DFT results

Na2Te2AsPO10 in P1 by MACE-MPA-0 (machine-learned potential) → bulk modulus B0 32 GPa